[HSE06] NH4NaNi3(P2O7)2·2H2O [C2/c, #15]: theoretical least direct gap = 5.80 eV
[r²SCAN] FePdAu2 [P4/mmm, #123]: magnetisation = 0.63 T, spin polarisation at Fermi level = -36 %
[r²SCAN+rVV10] Y8Sn3Te4Se [R-3m, #166]: mean Bader charge (Y) = 1.69 e, mean Bader charge (Sn) = -2.02 e, mean Bader charge (Te) = -1.47 e, mean Bader charge (Se) = -1.56 e
[r²SCAN] ZrNi2Rh [P4/mmm, #123]: log moment slope with log volume = 2.61, hydrostatic bulk modulus = 196 GPa